Computed values

Within DFT (PBEsol), a neutral nitrogen vacancy (VN) (next to 3 Mo and 3 Nb) in ZrNb2MoN4 in P3m1, No. 156 (32-atom cell, from the pure elements) is found to have a formation enthalpy of 1.4 eV. A neutral arsenic vacancy (VAs) (site 1 of 3) in Al6PAs5 in P-4m2, No. 115 (48-atom cell, from the pure elements) was studied in DFT-LDA (remark: doubtful: it includes the strain energy of another functional's geometry), where its formation enthalpy equals 4.1 eV. A neutral native tellurium interstitial (Te_i) in La3Bi2Te in P-3m1, No. 164 (24-atom cell, from the pure elements) was studied in hybrid DFT (HSE06) (remark: doubtful: it includes the strain energy of another functional's geometry), where its formation enthalpy equals 1.6 eV. A neutral selenium vacancy (VSe) (site 1 of 2) in lithium aluminum diselenide in Pna21, No. 33 (32-atom cell, from the pure elements) was studied in hybrid DFT (HSE06), where its formation enthalpy equals 3.6 eV. Within DFT (r2SCAN), a neutral Zr vacancy (next to 4 Cu and 3 P) in Zr2CuP in Amm2 (28-atom cell, from the pure elements) is found to have a formation enthalpy of 3.5 eV. A neutral copper vacancy (VCu) in NbPtCu4 in F-43m, No. 216 (24-atom cell, from the pure elements) was studied in rMS-RPBEl (remark: doubtful: it includes the strain energy of another functional's geometry), where its formation enthalpy equals 0.8 eV. A neutral native strontium interstitial (Sr_i) in SrIn8 in I4/mmm, No. 139 (27-atom cell, In-rich) was studied in DFT-LDA (remark: doubtful: it includes the strain energy of another functional's geometry), where its formation enthalpy equals 0.4 eV. A neutral rhodium-on-lanthanum antisite (RhLa) (9-fold site) in La8RhGe5 in I-4, No. 82 (28-atom cell, from the pure elements) was studied in BLYP (remark: doubtful: it includes the strain energy of another functional's geometry), where its formation enthalpy equals 1.0 eV. Within PET-OMAD-S (machine-learned potential), a neutral iridium vacancy (VIr) (site 1 of 2) in Ir3CuAl4 in P4/mmm, No. 123 (32-atom cell, from the pure elements) is found to have a formation enthalpy of 1.6 eV. Within SevenNet-0 (machine-learned potential), a neutral palladium vacancy (VPd) (4-fold site) in Ca2Pd3AuGa4 in P-4m2, No. 115 (30-atom cell, from the pure elements) is found to have a formation enthalpy of 1.2 eV. A neutral Rh-on-Au antisite in YRhAu2 in P4/mmm (32-atom cell, from the pure elements) was studied in r²SCAN+SOC (remark: doubtful: it includes the strain energy of another functional's geometry), where its formation enthalpy equals -0.1 eV. A neutral As vacancy in Ga3AlP3As in Pmm2 (32-atom cell, from the pure elements) was studied in DFT (r2SCAN), where its formation enthalpy equals 3.7 eV. A neutral gold vacancy (VAu) in YAuSi in P-6m2, No. 187 (36-atom cell, from the pure elements) was studied in r²SCAN+SOC, where its formation enthalpy equals 2.4 eV. A neutral sodium vacancy (VNa) in NaHgF3 in R3c, No. 161 (40-atom cell, from the pure elements) was studied in DFT-LDA (remark: doubtful: it includes the strain energy of another functional's geometry), where its formation enthalpy equals 5.7 eV. A neutral In vacancy (site 3 of 6) in In6Ga2N5As3 in P3m1 (48-atom cell, from the pure elements) was studied in DFT (PBEsol), where its formation enthalpy equals 4.6 eV. A neutral gold vacancy (VAu) in KTlAu2Te2 in P-3m1, No. 164 (24-atom cell, from the pure elements) was studied in DFT (PBEsol), where its formation enthalpy equals 0.1 eV. Within WC, a neutral yttrium-on-tin antisite (YSn) (8-fold site) in La2Y4Sn3O2 in I4/mmm, No. 139 (33-atom cell, from the pure elements) (remark: doubtful: it includes the strain energy of another functional's geometry) is found to have a formation enthalpy of 5.3 eV. Within r²SCAN+SOC, a neutral hafnium-on-scandium antisite (HfSc) in Sc3Hf5N8 in R-3m, No. 166 (32-atom cell, from the pure elements) is found to have a formation enthalpy of 0.9 eV. Within DFT-LDA, a neutral H interstitial in TiGa in P-1 (32-atom cell, Ti-rich) (remark: doubtful: it includes the strain energy of another functional's geometry) is found to have a formation enthalpy of -0.9 eV. Within DFT-LDA, a neutral Mo vacancy (site 2 of 2) in SrCaMo2O8 in I-4m2 (36-atom cell, from the pure elements) (remark: doubtful: it includes the strain energy of another functional's geometry) is found to have a formation enthalpy of 16.6 eV. A neutral boron interstitial defect (B_i) in Sc2NO in R-3m, No. 166 (28-atom cell, from the pure elements) was studied in AM05 (remark: doubtful: it includes the strain energy of another functional's geometry), where its formation enthalpy equals 3.7 eV. A neutral arsenic vacancy (VAs) (site 2 of 2) in Al4NAs3 in C2, No. 5 (48-atom cell, from the pure elements) was studied in hybrid DFT (HSE06) (remark: doubtful: it includes the strain energy of another functional's geometry), where its formation enthalpy equals 1.7 eV. A neutral palladium-on-gallium antisite (PdGa) (4-fold site) in BaPtPd2Ga4 in R-3m, No. 166 (32-atom cell, from the pure elements) was studied in SG4 (remark: doubtful: it includes the strain energy of another functional's geometry), where its formation enthalpy equals 0.6 eV. Within DFT-LDA, a neutral nickel vacancy (VNi) (8-fold site) in TiNi3Si4 in Pmc21, No. 26 (32-atom cell, from the pure elements) (remark: doubtful: it includes the strain energy of another functional's geometry) is found to have a formation enthalpy of 2.0 eV.